When Nb2V2CN3 [P2/m, #10] is calculated with DFT-r2SCAN, the mass density is 7.253 g/cc, the mean distance to the closest neighbouring atom is 2.117 Å, the lattice parameter a is 5.033 Å, the unit-cell edge length b is 2.916 Å, the c is 5.332 Å and the conventional unit-cell parameter β is 90.82 °.
We ran DFT-r2SCAN on ordered Zr0.5Ti2.5O [Imm2, #44] (remark: doubtful: the cells may differ in a second way, such as a distortion that only some of them made, so their differences needn't come from the stated change) and found that its mass density is 5.272 g/cc, its mean distance to the closest neighbouring atom is 2.092 Å, its lattice parameter a is 5.968 Å, its unit-cell edge length b is 8.003 Å, its c is 4.781 Å and its mean interatomic distance between zirconium and its 2 nearest neighbouring atoms is 2.339 Å.
When scandium oxybromide [C2/m, #12] is calculated with r2SCAN+D3(BJ), the mass density is 3.976 g/cc, the mean distance to the closest neighbouring atom is 2.331 Å, the lattice parameter a is 17.84 Å, the unit-cell edge length b is 3.749 Å, the c is 7.049 Å and the conventional unit-cell parameter β is 93.54 °.
We ran DFT-r2SCAN on Pd3Ir3GeSi2 [P-6] and found that its mass density is 13.11 g/cc, its mean distance to the closest neighbouring atom is 2.442 Å, its lattice parameter a is 6.343 Å, its c is 3.724 Å and its mean distance between the iridium site and the 4 closest atoms is 2.434 Å.
We ran DFT-r2SCAN on K2AgYI6 [R3] and found that its mass density is 4.136 g/cc, its mean distance to the closest neighbouring atom is 3.125 Å, its lattice parameter a is 8.341 Å, its c is 20.71 Å and its mean distance between the silver site and the 6 closest atoms is 3.075 Å.
We ran DFT-r2SCAN on CuAl4Si [R-3m] and found that its mass density is 3.297 g/cc, its mean distance to the closest neighbouring atom is 2.470 Å, its lattice parameter a is 4.193 Å, its c is 19.80 Å and its mean distance between the copper site and the 8 closest atoms is 2.488 Å.
We ran DFT-PBEsol on Co8Si3Ge [Pm-3m] and found that its mass density is 7.232 g/cc, its mean distance to the closest neighbouring atom is 2.262 Å, its lattice parameter a is 5.245 Å, its mean interatomic distance between silicon and its 8 nearest neighbouring atoms is 2.258 Å and its mean interatomic distance between germanium and its 8 nearest neighbouring atoms is 2.311 Å.
We ran DFT-PBEsol on Ag3Sn4 [R-3m] and found that its mass density is 8.076 g/cc, its mean distance to the closest neighbouring atom is 2.796 Å, its lattice parameter a is 4.485 Å, its c is 28.27 Å and its mean distance between the silver site and the 8 closest atoms is 2.862 Å.